Computed values

## monoclinic HfO2 [P21/c], Si on Hf's site next to interstitial O, in its lowest form at each charge
HSE06 results
remark: not checked against measurements
lowest principal value of the elastic dipole (positive if it expands the crystal) (charge 0): -1.0 eV
middle principal value of the elastic dipole (positive if it expands the crystal) (charge 0): 8.9 eV
highest principal value of the elastic dipole (positive if it expands the crystal) (charge 0): 12.0 eV

## wurtzite GaN [P63mc, #186], gallium interstitial, lowest formation energy configuration for each q
HSE06 results
remark: not checked against measurements
lowest principal value of the elastic dipole (positive if it expands the crystal) (charge +3, Fermi level at the valence band top): 13.3 eV
middle principal value of the elastic dipole (positive if it expands the crystal) (charge +3, Fermi level at the valence band top): 21.7 eV
highest principal value of the elastic dipole (positive if it expands the crystal) (charge +3, Fermi level at the valence band top): 21.7 eV

## monoclinic ZrO2, nitrogen-on-oxygen substitution, lowest formation energy configuration for each q
r2SCAN results
remark: the supercell may bias an open shell's anisotropy; not checked against measurements
lowest principal value of the elastic dipole (positive if it expands the crystal) (charge +2, Fermi level at the valence band top): 0.6 eV
middle principal value of the elastic dipole (positive if it expands the crystal) (charge +2, Fermi level at the valence band top): 4.4 eV
highest principal value of the elastic dipole (positive if it expands the crystal) (charge +2, Fermi level at the valence band top): 9.2 eV

## diamond cubic Si [Fd-3m, #227], carbon-vacancy complex, ground-state configuration along the migration path
r2SCAN results
remark: a rival form or path lies close; this method missed its lab check
lowest principal value of the elastic dipole (positive if it expands the crystal) (charge 0): -30.9 eV
middle principal value of the elastic dipole (positive if it expands the crystal) (charge 0): -16.2 eV
highest principal value of the elastic dipole (positive if it expands the crystal) (charge 0): -4.6 eV

## monoclinic Ga2O3, chromium-on-gallium substitution, lowest formation energy configuration for each q
HSE06 results
remark: the supercell may bias an open shell's anisotropy; not checked against measurements
lowest principal value of the elastic dipole (positive if it expands the crystal) (charge +2, Fermi level at the valence band top): 0.3 eV
middle principal value of the elastic dipole (positive if it expands the crystal) (charge +2, Fermi level at the valence band top): 1.5 eV
highest principal value of the elastic dipole (positive if it expands the crystal) (charge +2, Fermi level at the valence band top): 2.8 eV

## rutile GeO2 [P42/mnm], F on O's site next to a vacancy of O, in its lowest form at each charge
DD-r²SCAN results
remark: not checked against measurements
lowest principal value of the elastic dipole (positive if it expands the crystal) (charge +1, Fermi level at the valence band top): -7.2 eV
middle principal value of the elastic dipole (positive if it expands the crystal) (charge +1, Fermi level at the valence band top): 0.5 eV
highest principal value of the elastic dipole (positive if it expands the crystal) (charge +1, Fermi level at the valence band top): 15.3 eV

## HfZrO4 [Pc, #7], silver-on-hafnium substitution, ordered alloy, lowest-energy configuration for each charge state
DD-r²SCAN results
remark: the supercell may bias an open shell's anisotropy; not checked against measurements
lowest principal value of the elastic dipole (positive if it expands the crystal) (charge -2, Fermi level at the valence band top): 3.8 eV
middle principal value of the elastic dipole (positive if it expands the crystal) (charge -2, Fermi level at the valence band top): 8.6 eV
highest principal value of the elastic dipole (positive if it expands the crystal) (charge -2, Fermi level at the valence band top): 14.1 eV

## 4H-SiC, silicon-site vacancy next to a nitrogen-on-carbon substitution, lowest formation energy configuration for each q
r2SCAN results
remark: not checked against measurements
lowest principal value of the elastic dipole (positive if it expands the crystal) (charge -2, Fermi level at the valence band top): -5.4 eV
middle principal value of the elastic dipole (positive if it expands the crystal) (charge -2, Fermi level at the valence band top): 2.7 eV
highest principal value of the elastic dipole (positive if it expands the crystal) (charge -2, Fermi level at the valence band top): 6.8 eV

## sinoite (Si2N2O), indium in an interstitial position, ground-state configuration along the migration path
HSE06 results
remark: not checked against measurements
lowest principal value of the elastic dipole (positive if it expands the crystal) (charge +1, Fermi level at the valence band top): 7.5 eV
middle principal value of the elastic dipole (positive if it expands the crystal) (charge +1, Fermi level at the valence band top): 9.1 eV
highest principal value of the elastic dipole (positive if it expands the crystal) (charge +1, Fermi level at the valence band top): 14.3 eV

## InGaZnO4 [P2/m], vacancy of In, with its cations ordered, in its lowest form at each charge
HSE06 results
remark: a doubtful state; the supercell may bias an open shell's anisotropy; not checked against measurements
lowest principal value of the elastic dipole (positive if it expands the crystal) (charge 0): 1.7 eV
middle principal value of the elastic dipole (positive if it expands the crystal) (charge 0): 4.7 eV
highest principal value of the elastic dipole (positive if it expands the crystal) (charge 0): 14.6 eV

## wurtzite AlN [P63mc, #186], hydrogen in an interstitial position next to hydrogen in an interstitial position, lowest formation energy configuration for each q
DD-r²SCAN results
remark: the pair may not be bound; not checked against measurements
lowest principal value of the elastic dipole (positive if it expands the crystal) (charge +2, Fermi level at the valence band top): 3.8 eV
middle principal value of the elastic dipole (positive if it expands the crystal) (charge +2, Fermi level at the valence band top): 6.9 eV
highest principal value of the elastic dipole (positive if it expands the crystal) (charge +2, Fermi level at the valence band top): 23.5 eV

## C [Fd-3m], interstitial Al, in the lowest form on its migration path
HSE06 results
remark: the same calculation in r2SCAN missed its lab check
lowest principal value of the elastic dipole (positive if it expands the crystal) (charge +1, Fermi level at the valence band top): 22.5 eV
middle principal value of the elastic dipole (positive if it expands the crystal) (charge +1, Fermi level at the valence band top): 27.5 eV
highest principal value of the elastic dipole (positive if it expands the crystal) (charge +1, Fermi level at the valence band top): 81.8 eV

## cubic Y2O3, hydrogen in an interstitial position, lowest formation energy configuration for each q
r2SCAN results
remark: not checked against measurements
lowest principal value of the elastic dipole (positive if it expands the crystal) (charge +1, Fermi level at the valence band top): 0.2 eV
middle principal value of the elastic dipole (positive if it expands the crystal) (charge +1, Fermi level at the valence band top): 2.3 eV
highest principal value of the elastic dipole (positive if it expands the crystal) (charge +1, Fermi level at the valence band top): 4.7 eV

## theta-Al2O3 [C2/m], Hf on Al's site, in its lowest form at each charge
HSE06 results
remark: not checked against measurements
lowest principal value of the elastic dipole (positive if it expands the crystal) (charge +1, Fermi level at the valence band top): 11.8 eV
middle principal value of the elastic dipole (positive if it expands the crystal) (charge +1, Fermi level at the valence band top): 14.5 eV
highest principal value of the elastic dipole (positive if it expands the crystal) (charge +1, Fermi level at the valence band top): 16.2 eV

## B31 NiSi, silicon-site vacancy next to a boron-on-silicon substitution, ground-state configuration along the migration path
PBEsol results
remark: a rival form or path lies close; not checked against measurements
lowest principal value of the elastic dipole (positive if it expands the crystal): -18.4 eV
middle principal value of the elastic dipole (positive if it expands the crystal): -13.3 eV
highest principal value of the elastic dipole (positive if it expands the crystal): -7.7 eV

## wurtzite ZnO [P63mc, #186], copper in an interstitial position, ground-state configuration along the migration path
r2SCAN results
remark: a rival form or path lies close; not checked against measurements
lowest principal value of the elastic dipole (positive if it expands the crystal) (charge +1, Fermi level at the valence band top): 13.4 eV
middle principal value of the elastic dipole (positive if it expands the crystal) (charge +1, Fermi level at the valence band top): 14.3 eV
highest principal value of the elastic dipole (positive if it expands the crystal) (charge +1, Fermi level at the valence band top): 17.8 eV

## α-quartz SiO2 [P3221, #154], silver in an interstitial position, lowest formation energy configuration for each q
HSE06 results
remark: a doubtful state; not checked against measurements
lowest principal value of the elastic dipole (positive if it expands the crystal) (charge -1, Fermi level at the valence band top): 5.4 eV
middle principal value of the elastic dipole (positive if it expands the crystal) (charge -1, Fermi level at the valence band top): 8.8 eV
highest principal value of the elastic dipole (positive if it expands the crystal) (charge -1, Fermi level at the valence band top): 16.3 eV

## beta-Si3N4 [P63/m, #176], silicon-on-nitrogen antisite next to a boron-on-silicon substitution, lowest formation energy configuration for each q
r2SCAN results
remark: not checked against measurements
lowest principal value of the elastic dipole (positive if it expands the crystal) (charge +2, Fermi level at the valence band top): -10.4 eV
middle principal value of the elastic dipole (positive if it expands the crystal) (charge +2, Fermi level at the valence band top): 7.3 eV
highest principal value of the elastic dipole (positive if it expands the crystal) (charge +2, Fermi level at the valence band top): 24.6 eV

## wurtzite BeO, oxygen–beryllium divacancy, lowest formation energy configuration for each q
HSE06 results
remark: not checked against measurements
lowest principal value of the elastic dipole (positive if it expands the crystal) (charge -2, Fermi level at the valence band top): -3.8 eV
middle principal value of the elastic dipole (positive if it expands the crystal) (charge -2, Fermi level at the valence band top): 7.1 eV
highest principal value of the elastic dipole (positive if it expands the crystal) (charge -2, Fermi level at the valence band top): 7.1 eV